Calculated properties

ordered Mg2Ge0.5Si0.5 in R-3m, #166
functional: AMSET without the carriers' screening of phonons (r²SCAN's bands fitted to HSE06's, with spin-orbit coupling)
polar optical phonon (POP) fraction of intrinsic hole scattering at 300 K: 92 %
AMSET p-type PF_best/PF_worst at 300 K and the optimal doping for the best axis: 1.0
maximum p-type power factor along the best axis at 300 K from AMSET: 30.5 μW/(cm K²)
electrical conductivity σ computed with AMSET for 10¹⁹ cm⁻³ hole doping at 300 K: 148 S/cm
hole drift mobility μ computed using AMSET at a carrier density of 10¹⁹ cm⁻³ and 300 K: 92 cm²/Vs

potassium metatitanate in Cmcm, #63
functional: AMSET without the carriers' screening of phonons (r²SCAN's bands fitted to HSE06's, with spin-orbit coupling)
polar optical phonon (POP) fraction of intrinsic hole scattering at 300 K: 94 %
AMSET p-type PF_best/PF_worst at 300 K and the optimal doping for the best axis: 26.4
maximum p-type power factor along the best axis at 300 K from AMSET: 3.5 μW/(cm K²)
electrical conductivity σ computed with AMSET for 10¹⁹ cm⁻³ hole doping at 300 K: 3 S/cm
hole drift mobility μ computed using AMSET at a carrier density of 10¹⁹ cm⁻³ and 300 K: 2 cm²/Vs

Al2 Ge1 Mg1 N4 in I-42m, #121
functional: AMSET without the carriers' screening of phonons (r²SCAN's bands fitted to HSE06's, with spin-orbit coupling)
polar optical phonon (POP) fraction of intrinsic hole scattering at 300 K: 43 %
AMSET p-type PF_best/PF_worst at 300 K and the optimal doping for the best axis: 1.1
maximum p-type power factor along the best axis at 300 K from AMSET: 25.9 μW/(cm K²)
electrical conductivity σ computed with AMSET for 10¹⁹ cm⁻³ hole doping at 300 K: 18 S/cm
hole drift mobility μ computed using AMSET at a carrier density of 10¹⁹ cm⁻³ and 300 K: 11 cm²/Vs

MgCdSe2 in P-4m2
functional: AMSET without the carriers' screening of phonons (r²SCAN's bands fitted to HSE06's, with spin-orbit coupling)
polar optical phonon (POP) fraction of intrinsic hole scattering at 300 K: 92 %
AMSET p-type PF_best/PF_worst at 300 K and the optimal doping for the best axis: 1.2
maximum p-type power factor along the best axis at 300 K from AMSET: 5.2 μW/(cm K²)
electrical conductivity σ computed with AMSET for 10¹⁹ cm⁻³ hole doping at 300 K: 18 S/cm
hole drift mobility μ computed using AMSET at a carrier density of 10¹⁹ cm⁻³ and 300 K: 11 cm²/Vs

Ag1 O2 Sc1 in P6_3/mmc, #194, temperature: 300, bands: hse06, carriers: holes, doping: 19
functional: AMSET (r²SCAN's bands fitted to HSE06's, with spin-orbit coupling)
polar optical phonon (POP) fraction of intrinsic hole scattering at 300 K: 74 %
inverse hole lifetime due to polar phonons in the impurity-free crystal at 300 K: 41.1 per ps
AMSET thermopower at 300 K for 10¹⁹ cm⁻³ hole doping: 505 μV/K

Ba5 Ce4 O15 Zr1 in C2/m, #12
functional: AMSET (r²SCAN's bands fitted to HSE06's, with spin-orbit coupling)
polar optical phonon (POP) fraction of intrinsic hole scattering at 300 K: 99 %
AMSET p-type PF_best/PF_worst at 300 K and the optimal doping for the best axis: 5.8
maximum p-type power factor along the best axis at 300 K from AMSET: 8.3 μW/(cm K²)
electrical conductivity σ computed with AMSET for 10¹⁹ cm⁻³ hole doping at 300 K: 6 S/cm
hole drift mobility μ computed using AMSET at a carrier density of 10¹⁹ cm⁻³ and 300 K: 4 cm²/Vs

β-gallium monosulfide in P6_3/mmc, #194
functional: AMSET without the carriers' screening of phonons (r²SCAN's bands fitted to HSE06's, with spin-orbit coupling)
polar optical phonon (POP) fraction of intrinsic hole scattering at 300 K: 80 %
AMSET p-type PF_best/PF_worst at 300 K and the optimal doping for the best axis: 6.1
maximum p-type power factor along the best axis at 300 K from AMSET: 10.9 μW/(cm K²)
electrical conductivity σ computed with AMSET for 10¹⁹ cm⁻³ hole doping at 300 K: 55 S/cm
hole drift mobility μ computed using AMSET at a carrier density of 10¹⁹ cm⁻³ and 300 K: 34 cm²/Vs

stannous sulfide in Pnma, #62, temperature: 300, carriers: holes, doping: 19
functional: r2SCAN
polar optical phonon (POP) fraction of intrinsic hole scattering at 300 K: 89 %
inverse hole lifetime due to polar phonons in the impurity-free crystal at 300 K: 39.8 per ps
valence-band deformation potential: 5.7 eV
ε_∞ (AMSET input): 12.4

Ag1 Al1 Mg2 Te4 in I-42m, #121
functional: AMSET without the carriers' screening of phonons (r²SCAN's bands fitted to HSE06's, with spin-orbit coupling)
polar optical phonon (POP) fraction of intrinsic hole scattering at 300 K: 94 %
AMSET p-type PF_best/PF_worst at 300 K and the optimal doping for the best axis: 1.2
maximum p-type power factor along the best axis at 300 K from AMSET: 7.1 μW/(cm K²)
electrical conductivity σ computed with AMSET for 10¹⁹ cm⁻³ hole doping at 300 K: 39 S/cm
hole drift mobility μ computed using AMSET at a carrier density of 10¹⁹ cm⁻³ and 300 K: 24 cm²/Vs

Ag1 In3 P2 Te2 in P-4m2, #115
functional: AMSET without the carriers' screening of phonons (r²SCAN's bands fitted to HSE06's, with spin-orbit coupling)
polar optical phonon (POP) fraction of intrinsic hole scattering at 300 K: 95 %
AMSET p-type PF_best/PF_worst at 300 K and the optimal doping for the best axis: 23.0
maximum p-type power factor along the best axis at 300 K from AMSET: 9.1 μW/(cm K²)
electrical conductivity σ computed with AMSET for 10¹⁹ cm⁻³ hole doping at 300 K: 148 S/cm
hole drift mobility μ computed using AMSET at a carrier density of 10¹⁹ cm⁻³ and 300 K: 92 cm²/Vs